Ge4S2SeTe (Pm), +2% biaxial strain in the (001) plane, other dimensions held / HSE06@PBE / theoretical bandgap energy 0.71 eV
SrPb (Cmcm), +1% [100] uniaxial strain / PBEsol / d_max from Sr to its first coordination shell 3.985 Å / strain averaged over the two transverse directions -0.237 %
NaCoTaO₄ (P4₃22) / PBE+U / formation energy -2.50 eV per atom
EuPdPb (Pnma) / PBE+U / atomic volume 26.1 Å³ per atom